Computed values

DFT-r2SCAN gives a neutral Zn_{Y} center (next to 4 Cu, 3 Ga and 1 Zn) in rhombohedral GaZnCu2Y4 [R-3m] (32-atom supercell, elemental reference states) an E_form of 1.12 eV.
rVV10 predicts that monoclinic ScSbSe2Te [Cm] has an E_form of -0.83 eV per atom.
DFT-r2SCAN predicts that tetragonal Al2Cu4Y [I4/mmm] has an a-axis lattice constant of 6.354 Å, a c-axis lattice parameter of 5.106 Å, a volumetric mass density of 6.396 g cm⁻³, a mean nearest-neighbour distance of 2.508 Å and an average bond length from Al to its 10 closest atoms of 2.622 Å.
DFT (LDA) gives monoclinic Hg2SnCs2Te4 [C2/m] an E_form of -0.55 eV per atom.
DFT-PBEsol gives a (11-20) slab of hexagonal ZnKSb [P-6m2] (film 11.2 angstroms in thickness) a surface formation energy of 0.48 J/m^2.
DFT-r2SCAN predicts that YLuNi2In4 [Amm2] has a transverse elastic wave velocity in the polycrystal of 2.320 km s⁻¹ and an elastic-constant Debye temperature T_D of 282.6 K.
DFT-PBEsol gives a Cu_{Cr} center in tetragonal CrBaS2 [P4/nmm] (sublattice concentration 1/8) a cell spin magnetic moment of 3.031 μ_B and a largest local magnetic moment (spin contribution) of 3.032 μ_B.
DFT-r2SCAN predicts that Zr substituting for Ti in NiCr2TiO6 [R3] (1 in 4) has a substitution energy of -0.36 eV.
DFT-r2SCAN gives monoclinic ordered In2Se0.75S0.25 [Cm] an E_form of -0.40 eV per atom.
DFT-PBEsol predicts that a (010) slab of monoclinic CoY2Si2 [C2/m] (film 4.1 angstroms in thickness) has a surface formation energy of 1.77 J/m^2.
DFT-r2SCAN predicts that an As_{O} center in a sheet of TlOsOCl4 (sublattice concentration 1/4) has a WF of 6.56 eV.
PET-OMat-S (machine-learned potential) gives rhombohedral Ag6Nb2Ta [R-3m] a V/N of 17.5 Å³ per atom.
DFT-r2SCAN predicts that monoclinic Cu5Ag2Pt [Cm] has a V/N of 13.6 Å³ per atom.
DFT-PBEsol gives monoclinic Ta12SbAs17P6 [Cm] a DOS near E_F (about ±0.4 eV) of 0.150 states/eV per atom.
DFT-r2SCAN gives a (010) slab of monoclinic Ga2SSeTe [Cm] (film 5.8 angstroms in thickness) a calculated band gap of 1.95 eV.
DFT-HSE06 gives Sc2Ga2AlN5 [C2/m] a calculated largest eigenvalue gap in the neighborhood of the Fermi level of 2.781 eV and a calculated energy of the lowest unoccupied state relative to the highest occupied state of 2.781 eV.
DFT-HSE06 gives orthorhombic Ga3Cu3TiHf2 [Amm2] a calculated band gap of 0.00 eV.
OFR2 predicts that a neutral V_{Nb} center (next to 8 Nb) in orthorhombic WNb5 [Cmmm] (24-atom supercell, W-rich conditions) (remark: doubtful: it includes the strain energy of another functional's geometry) has an E_form of 2.99 eV.
DFT-r2SCAN gives the (110) surface of Pt2Pd4In [C2/m] (10.7 Å film) a WF of 4.81 eV.
DFT-PBEsol predicts that a (100) slab of tetragonal Ga5Mn2 [P4/mbm] (film 13.0 angstroms in thickness) has a magnetic moment per atom of 0.65 Bohr magnetons per atom.
DFT-PBEsol gives a neutral Sn-on-Ge antisite (site 2 of 2) in Sn5Ge2Si3 [Imm2] (30-atom cell) a DOS near E_F (about ±0.4 eV) of 0.137 states/eV per atom.
MS-PBEl predicts that an Ir_{Co} center in cubic SnCoLa3 [Pm-3m] (sublattice concentration 1/8) has a DOS near E_F (about ±0.4 eV) of 0.707 states/eV per atom.
DFT-HSE06 gives vanadium on the tungsten site in cubic RuW3 [Pm-3n] (sublattice concentration 1/24) a DOS near E_F (about ±0.4 eV) of 0.758 states/eV per atom.
DFT (LDA) gives a Sb_{Si} center (site 4 of 4) in monoclinic Ni3Co5Si4 [Pm] (sublattice concentration 1/8) (remark: doubtful: it includes the strain energy of another functional's geometry) a substitution energy of 2.46 eV.